Computed values

1. F-terminated m-HfO<sub>2</sub>(-111) (18.3 F nm⁻²), reaction Hf(CO)* + CO(g) → Hf(CO)2* at a top Hf atom (originally bonded to 6 F; already out on the surface, 6.3 Å from its lattice site), reconstructed surface, 1.31 nm² cell: ωB97M-V//r2SCAN+rVV10 (remark: not checked against measurements; a state may be metastable; the surface has many rebuilt forms, and lower ones may exist; the surface is metastable, as it has a lower form) reaction energy of the ligand's uptake -0.33 eV